First-principles data

Task: estimate the harmonic transition-state theory on r2SCAN+rVV10//rev-vdW-DF2 result for the reaction Ru(acac)2(CO)2* → Ru(CH3C(O)CHC(CH2)O)(acac)(CO)2* + H* on Ru(0001) precovered with 5.7 CO per nm² (1.59 nm² cell, acac: acetylacetonate) (remark: the same calculation in rev-vdW-DF2 missed its lab check on clean surfaces' barriers; any barrier to entering the layer is left out; may be too fast, as any rise to the separated fragments isn't counted).
Answer: log10 of the probability of reaction per impinging gas molecule at 300 °C, provided the layer does not block it 0.0

Q: What does ωB97M-V//ωB97X-D3(BJ) give for the gas-phase abstraction GeCl2 + SiCl3 → GeCl + SiCl4 (remark: this method missed its lab check on activation energies)?
A: The activation enthalpy at 298 K relative to the separated reactants on the doublet surface is -30.0 kJ/mol.

Task: estimate the r2SCAN+rVV10//rev-vdW-DF2 result for the reaction CH2C* → CHC* + H* on Al-terminated D023-ZrAl3(110) (remark: not checked against measurements).
Answer: reaction energy with each species adsorbed separately 0.56 eV

Task: estimate the DFT (r2SCAN) result for an In atom (with a share of the trapped electrons; neighbours O at 2.11, 2.14, 2.19 and 2.27 Å; nearest metal In at 2.87 Å; 4.05 Å from the defect) at interstitial H (charge -1; as a hydroxyl; nearest metals Zn at 2.5 Å, Zn at 2.6 Å, In at 2.7 Å, In at 2.7 Å and In at 2.8 Å) in a-InZnO (In:Zn = 5:1) (remark: such values missed their lab check, which had only other elements; a learned potential made the glass; it may ionize in a larger cell; metals trap two of the electrons, and in HSE06 such forms are almost never as stable as charge +1).
Answer: C_Q (e²qQ/h) of ¹¹⁵In 194 MHz and electric-field-gradient (EFG) asymmetry η 0.28

Task: estimate the rev-vdW-DF2 result for the band of the bend of GeH bonded to three Si (2 modes per cell) at the reacting site after the step O-H* + SiMe3(NMe2) → O-SiMe3* + HNMe2 on Si0.5Ge0.5(100) with OH at each dimer's Si site and H at its Ge site, arranged on alternate sides of the dimer row (cell area 1.2 nm²) (remark: one random arrangement of the alloy; the product may have lower forms).
Answer: mean harmonic wavenumber weighted by IR intensity 537 cm-1

Task: estimate the ωB97M-V//r2SCAN+rVV10 result for the ligand transfer F* + In(CH3)3 → CH3* + InF(CH3)2, which hands CH3 to a top Si atom (originally bonded to 3 N and 1 F) on β-Si3N4(0001) with F and NH coverages of 6.0 and 6.0 nm⁻², respectively (1.50 nm² surface cell) (remark: not checked against measurements).
Answer: E_ads before reaction (negative = bound) -0.60 eV, reaction energy ΔE = E(separated products) − E(separated reactants) 0.43 eV, reaction energy with products still adsorbed, relative to the separated reactants -0.36 eV and desorption energy of the volatile product 0.78 eV

Task: estimate the PBEsol on HSE06 geometries result for the Sr–Ta complex (Sr_{Hf}–Ta_{Hf}) in ordered Hf0.5Zr0.5O2 (No. 7) (polar orthorhombic phase, Hf and Zr in alternate (001) planes, charge -2, spin 1/2, about C1 symmetry, nucleus: Ta with 7 O at 2.02 to 2.33 Å, part of the defect and with the most spin).
Answer: integrated spin magnetization in the atom's Voronoi volume 0.536 electrons

Task: estimate the r2SCAN on HSE06 geometries result for Ca incorporated on the Sn sublattice in rutile tin(IV) oxide (No. 136) (charge +1, spin 3/2, about Cs symmetry, nucleus: Sn with 6 O at 1.98 to 2.13 Å, 2.13 Å from the atom with the most spin) (remark: the ground state is unsure).
Answer: integrated spin magnetization in the atom's Voronoi volume -0.008 electrons

Q: What does DFT (r2SCAN) give for an O atom (bonded to 2 Ga and 1 Zn; 3.82 Å from the defect) at interstitial H (charge +1; as a hydroxyl; nearest metals Zn at 2.5 Å, In at 2.7 Å, Zn at 2.7 Å, In at 2.8 Å and In at 3.5 Å) in amorphous In-Ga-Zn-O (In:Ga:Zn = 2:1:2) (remark: such values missed their lab check; a learned potential made the glass; includes a lasting rearrangement of the glass)?
A: The NQCC C_Q for ¹⁷O is 4.77 MHz and the electric-field-gradient (EFG) asymmetry η is 0.34.

Q: What does harmonic transition-state theory on r2SCAN+rVV10//rev-vdW-DF2 give for the reaction Hf(MeCp)(CH3)* → Hf(CH3)* + (MeCp)* on Si-terminated HfSi(210) (axes b < c < a) (remark: the same calculation in rev-vdW-DF2 missed its lab check on barriers)?
A: The log10(k1/s⁻¹), forward step, T = 200 °C is -12.9, the log10(k1/s⁻¹), forward step, T = 300 °C is -8.4, the log10(k1/s⁻¹), forward step, T = 400 °C is -5.2 and the log10 kb (s⁻¹ per site, unit coverages) at 300 °C is 6.7.

Q: What does DD-PBE0 on HSE06 geometries give for the Nb–vacancy complex (Nb_{Hf}–V_{O}) in baddeleyite-type hafnium(IV) oxide (charge -3, spin 1, on the O site with 3 Hf at a mean 2.08 Å, about C1 symmetry, nucleus: O with 2 Hf at 1.98 to 2.05 Å and 1 Nb at 2.17 Å, 2.17 Å from the atom with the most spin) (remark: the ground state is unsure)?
A: The isotropic hyperfine parameter a for ¹⁷O is 2.89 MHz, the A_dip(¹⁷O) (A∥ = A_iso + 2A_dip) is 0.95 MHz, the ¹⁷O NQCC is -1.33 MHz and the integrated spin magnetization in the atom's Voronoi volume is 0.055 electrons.

Task: estimate the PBEsol at r2SCAN's lattice result for Ag on Zn's site next to interstitial Li in wurtzite ZnO (P63mc) (charge 0, Cs symmetry, local vibrational mode: the 3rd highest of 6, in a phonon gap) (remark: its lab check passed, but had no case like this).
Answer: wave number within the harmonic approximation 355 cm-1

Q: What does r2SCAN+rVV10 give for initially bare α-quartz SiO2(0001), closed by siloxane bridges, after replacing 3.5 O per nm² by S (1.44 nm² surface cell)?
A: The mean net atomic charge (Bader) before modification, surface Si that gains 1 added S neighbors is 3.35 e, the q_Si from Bader analysis, averaged over surface Si with 1 bonded added S, after modification is 3.23 e, the dbb(Si–O), mean over intact back bonds, before modification, surface Si bonded to 1 added S is 1.611 Å and the average length of the unbroken Si–O back bonds after surface modification, for surface Si atoms with 1 added S attached is 1.621 Å.

Q: What does DD-r2SCAN give for N incorporated on the O sublattice in zircon (ZrSiO4) (μ_tot(q = +3) = 2 μB, μ_tot(q = +2) = 1 μB, q = +2 in a metastable atomic configuration) (remark: one charge is never the lowest (negative U); the same atoms are lower as another defect; one vibration describes it poorly; such values missed their lab check)?
A: The Huang–Rhys factor S for relaxation in charge state +3 from the geometry of charge state +2 is 59, the effective vibrational quantum ħΩ at charge +3 along the generalized coordinate Q between charge states +3 and +2 is 25 meV, the Huang–Rhys factor S for relaxation in charge state +2 from the geometry of charge state +3 is 47, the effective vibrational quantum ħΩ at charge +2 along the generalized coordinate Q between charge states +3 and +2 is 40 meV and the emission linewidth at 0 K for electron capture by the +3 charge state is 0.62 eV.

Q: What does r2SCAN molecular dynamics give for the recoil ejection of Ga from the surface of GaN(0001) at an Cl coverage of 3/4 relative to the outermost Ga atoms (kick along the outward normal to the Ga atom, which has 3 Ga-N and 2 Ga-Cl bonds to the surface and lies 2.12 Å below the highest atom, 1.05 nm² cell at 0 K, one trajectory after a recoil of 7.093 eV, the departing fragment being the kicked atoms with any ligands that hung on them, less any that have broken away) (remark: may be off, as the trajectory didn't conserve energy well)?
A: The Δz of the departing fragment at 219.34 fs is 3.50 Å, the Δz of the departing fragment at 373.72 fs is 4.02 Å, the Δz of the departing fragment at 424.24 fs is 4.52 Å and the Δz of the departing fragment at 488.8 fs is 5.02 Å.

Task: estimate the harmonic transition-state theory on RPBE//rev-vdW-DF2 result for the reaction Co(tmeda)Cl2* → CoCl2* + tmeda* on Si-terminated CoSi2(111) precovered with 2.7 N(CH3)2 per nm² (1.49 nm² cell, tmeda: tetramethylethylenediamine) (remark: DFT didn't follow the whole path; may be too fast, as any rise to the separated fragments isn't counted; further bonds break past the saddle).
Answer: log10 of the probability of reaction per impinging gas molecule at 300 °C, provided the layer does not block it -15.9